Calculated properties

[r2SCAN+rVV10] chromium titanium vanadium oxide CrTiV2O10 (P-4m2): quadrupole coupling size (Ti) = 17.2 MHz, highest NQR line (Ti) = 3.68 MHz, field gradient Vzz (V) = -9.94 ×10²¹ V/m², field gradient's asymmetry (V) = 0.64, quadrupole coupling size (V) = 12.5 MHz, highest NQR line (V) = 2.56 MHz
[r2SCAN+rVV10] BaSrCu2 (P63mc): quadrupole coupling size (Sr) = 3.16 MHz, highest NQR line (Sr) = 0.527 MHz
[r2SCAN+U+rVV10] rubidium sodium manganese iodide RbNaMnI4 (P21/m): quadrupole coupling size (Na) = 1.37 MHz, highest NQR line (Na) = 0.689 MHz, field gradient Vzz (Mn) = 1.16 ×10²¹ V/m², field gradient's asymmetry (Mn) = 0.71, quadrupole coupling size (Mn) = 9.29 MHz, highest NQR line (Mn) = 2.58 MHz
[r2SCAN+rVV10] NiN2Se2 (C2/m): quadrupole coupling size (N) = 5.65 MHz, highest NQR line (N) = 4.25 MHz, field gradient Vzz (Se) = -3.67 ×10²¹ V/m², field gradient's asymmetry (Se) = 0.03
[r2SCAN+rVV10] CsScP2Se7 (C2): quadrupole coupling size (Sc) = 6.15 MHz, highest NQR line (Sc) = 1.26 MHz, field gradient Vzz (P) = 2.59 ×10²¹ V/m², field gradient's asymmetry (P) = 0.13
[r2SCAN] titanium cobalt germanide Ti6CoGe2 (P-62m): quadrupole coupling size (Ge) = 49.5 MHz, highest NQR line (Ge) = 8.25 MHz
[r2SCAN] NbMnAl intermetallic (Imma): quadrupole coupling size (Mn) = 12.3 MHz, highest NQR line (Mn) = 3.65 MHz, field gradient Vzz (Al) = -1.24 ×10²¹ V/m², field gradient's asymmetry (Al) = 0.86, quadrupole coupling size (Al) = 4.40 MHz, highest NQR line (Al) = 1.19 MHz
[r2SCAN] RuIrGaAl intermetallic (Pmmm): quadrupole coupling size (Ga) = 7.59 MHz, highest NQR line (Ga) = 3.81 MHz, field gradient Vzz (Al) = 0.38 ×10²¹ V/m², field gradient's asymmetry (Al) = 0.80, quadrupole coupling size (Al) = 1.33 MHz, highest NQR line (Al) = 0.364 MHz
[r2SCAN] TiNbNi (Ima2): quadrupole coupling size (Nb) = 42.7 MHz, highest NQR line (Nb) = 6.69 MHz, field gradient Vzz (Ni) = 0.39 ×10²¹ V/m², field gradient's asymmetry (Ni) = 0.22, quadrupole coupling size (Ni) = 1.51 MHz, highest NQR line (Ni) = 0.762 MHz
[r2SCAN] rubidium sodium rhenium oxide Rb2NaReO4 (I-4): quadrupole coupling size (Re) = 2422 MHz, highest NQR line (Re) = 727 MHz, field gradient Vzz (O) = 5.58 ×10²¹ V/m², field gradient's asymmetry (O) = 0.22, quadrupole coupling size (O) = 3.45 MHz, highest NQR line (O) = 1.03 MHz
[r2SCAN+rVV10] lanthanum manganese antimonide LaMnSb2 (P4/nmm): quadrupole coupling size (Mn) = 9.40 MHz, highest NQR line (Mn) = 2.82 MHz
[r2SCAN] tantalum aluminum boride Ta5AlB2 (I4/mcm): quadrupole coupling size (B) = 0.664 MHz, highest NQR line (B) = 0.332 MHz
[r2SCAN+rVV10] sodium magnesium indium iodide Na3MgIn3I8 (R-3m): quadrupole coupling size (Mg) = 0.093 MHz, highest NQR line (Mg) = 0.028 MHz, field gradient Vzz (In) = -2.12 ×10²¹ V/m², field gradient's asymmetry (In) = 0.67, quadrupole coupling size (In) = 39.6 MHz, highest NQR line (In) = 6.36 MHz
[r2SCAN+rVV10] K2PdBr4 (P4/mmm): quadrupole coupling size (Br) = 271 MHz, highest NQR line (Br) = 136 MHz
[r2SCAN+U] zirconium vanadium oxide ZrVO4 (Cmmm): quadrupole coupling size (V) = 7.23 MHz, highest NQR line (V) = 1.52 MHz
[r2SCAN+rVV10] IrSr2SbN (P4/mmm): quadrupole coupling size (Sb) = 483 MHz, highest NQR line (Sb) = 145 MHz, field gradient Vzz (N) = -6.09 ×10²¹ V/m², field gradient's asymmetry (N) = 0.00, quadrupole coupling size (N) = 3.01 MHz, highest NQR line (N) = 2.26 MHz